Simulation summary

hafnium tantalum silicide HfTaSi (Fmmm) by PBEsol → resistivity at 300 K 27.9 μΩ cm